Calculated properties

A pair made of a Ca-for-Hf substitution and Cu in an interstitial position in monoclinic HfO2 [P2_1/c, no. 14] (charge +2, spin 1/2, about C1 symmetry, nucleus: O with 2 Hf at 2.07 to 2.10 Å, 1 O at 2.30 Å and 1 Ca at 2.37 Å, with the most spin) was studied in r²SCAN on HSE06 geometries, where its oxygen-17 quadrupole coupling constant (QCC) equals -8.35 MHz and its N↑ − N↓ in the atom's Voronoi cell equals 0.498 electrons.
Within r²SCAN on HSE06 geometries, Fe on Ga's site next to Li on Ga's site in beta-Ga2O3 [C2/m] (charge 0, spin 5/2, on the Ga site with 4 O at a mean 1.84 Å and the Ga site with 6 O at a mean 2.00 Å, about C1 symmetry, nucleus: O with 1 Li at 2.00 Å and 2 Ga at 2.01 to 2.02 Å, 4.3 Å from the atom with the most spin) is found to have an oxygen-17 quadrupole coupling constant (QCC) of -13.3 MHz and a N↑ − N↓ in the atom's Voronoi cell of 0.850 electrons.
A pair made of a La-for-Hf substitution and a vacancy on the O sublattice in zircon-type HfSiO4 (charge -2, spin 1/2, about Cs symmetry, nucleus: O with 1 Si at 1.60 Å, 1 Hf at 2.06 Å and 1 La at 2.62 Å, 4.63 Å from the atom with the most spin) was studied in r²SCAN on HSE06 geometries, where its oxygen-17 quadrupole coupling constant (QCC) equals -3.37 MHz and its N↑ − N↓ in the atom's Voronoi cell equals 0.006 electrons.
Within r²SCAN on HSE06 geometries, Al on La's site next to a vacancy of O in hexagonal La2O3 [P-3m1] (charge +1, spin 1/2, on the O site with 6 La at a mean 2.73 Å, about Cs symmetry, nucleus: O with 1 Al at 1.80 Å and 3 La at 2.52 to 2.68 Å, 5.4 Å from the atom with the most spin, mean of 2 alike) is found to have an oxygen-17 quadrupole coupling constant (QCC) of -1.46 MHz and a N↑ − N↓ in the atom's Voronoi cell of 0.039 electrons.
A Ta-for-Hf substitution in HfZrO4 [Pc, no. 7] (polar orthorhombic phase, Hf and Zr in alternate (001) planes, charge -1, spin 1, about C1 symmetry, nucleus: O with 2 Zr at 2.03 to 2.17 Å and 1 Hf at 2.10 Å, 3.57 Å from the atom with the most spin) was studied in r²SCAN on HSE06 geometries, where its oxygen-17 quadrupole coupling constant (QCC) equals 1.32 MHz and its N↑ − N↓ in the atom's Voronoi cell equals 0.026 electrons.
A Mo-for-Ge substitution in tetragonal GeO2 (charge 0, spin 1, about D2h symmetry, nucleus: O with 2 Ge at 1.86 to 1.88 Å and 1 Mo at 1.99 Å, 1.99 Å from the atom with the most spin, mean of 4 alike) was studied in r²SCAN on HSE06 geometries, where its oxygen-17 quadrupole coupling constant (QCC) equals 5.55 MHz and its N↑ − N↓ in the atom's Voronoi cell equals 0.067 electrons.
An Ir-for-In substitution in bixbyite In2O3 (charge +2, spin 1, on the In site with 6 O at a mean 2.18 Å, about Ci symmetry, nucleus: O with 1 Ir at 1.91 Å and 3 In at 2.27 to 2.40 Å, 1.91 Å from the atom with the most spin, mean of 2 alike) was studied in r²SCAN on HSE06 geometries, where its oxygen-17 quadrupole coupling constant (QCC) equals -3.27 MHz and its N↑ − N↓ in the atom's Voronoi cell equals 0.233 electrons.
F on O's site next to Ti on Zr's site in monoclinic ZrO2 [P21/c] (charge 0, spin 1/2, on the O site with 3 Zr at a mean 2.09 Å, about C1 symmetry, nucleus: O with 1 Ti at 2.08 Å and 3 Zr at 2.14 to 2.24 Å, 2.08 Å from the atom with the most spin) was studied in PBEsol on HSE06 geometries (remark: the sign means little, as η is near 1), where its oxygen-17 quadrupole coupling constant (QCC) equals -0.99 MHz.
Within r²SCAN on HSE06 geometries, a pair made of a Li-for-Mg substitution and a Sc-for-Mg substitution in cubic MgO [Fm-3m, no. 225] (charge +1, spin 1/2, about Cs symmetry, nucleus: O with 6 Mg at 2.08 to 2.13 Å, 2.94 Å from the atom with the most spin, mean of 2 alike) (remark: HSE06, which gave the structure, may spread the hole too far) is found to have an oxygen-17 quadrupole coupling constant (QCC) of -0.69 MHz and a N↑ − N↓ in the atom's Voronoi cell of 0.033 electrons.
A pair made of a Ga-for-Ti substitution and a Ga-for-Ti substitution in rutile TiO2 (charge -1, spin 1/2, about C2 symmetry, nucleus: O with 3 Ti at 1.94 to 2.00 Å, 2.74 Å from the atom with the most spin, mean of 4 alike) was studied in r²SCAN on HSE06 geometries (remark: this charge is never the stable one), where its oxygen-17 quadrupole coupling constant (QCC) equals 1.47 MHz and its N↑ − N↓ in the atom's Voronoi cell equals 0.027 electrons.
Within r²SCAN on HSE06 geometries, a pair made of a Si-for-Al substitution and H in an interstitial position in theta-Al2O3 (charge +1, spin 1/2, on the Al site with 4 O at a mean 1.77 Å, about C1 symmetry, nucleus: O with 1 H at 1.41 Å and 3 Al at 1.80 to 1.94 Å, 1.41 Å from the atom with the most spin) (remark: this charge is never the stable one; the sign means little, as η is near 1) is found to have an oxygen-17 quadrupole coupling constant (QCC) of 0.96 MHz.
Within r²SCAN on HSE06 geometries, Ta on Sn's site next to Zn on Sn's site in rutile SnO2 [P42/mnm] (charge +1, spin 1, about C1 symmetry, nucleus: O with 2 Sn at 2.15 to 2.16 Å and 1 Zn at 2.31 Å, with the most spin) is found to have an oxygen-17 quadrupole coupling constant (QCC) of -12.4 MHz and a N↑ − N↓ in the atom's Voronoi cell of 0.842 electrons.
Within r²SCAN on HSE06 geometries, Hf on Si's site next to interstitial Cu in α-quartz SiO2 [P3221] (charge +2, spin 1/2, about C1 symmetry, nucleus: O with 2 Si at 1.65 to 1.66 Å and 1 Cu at 2.24 Å, 2.24 Å from the atom with the most spin) (remark: the sign means little, as η is near 1) is found to have an oxygen-17 quadrupole coupling constant (QCC) of -4.31 MHz.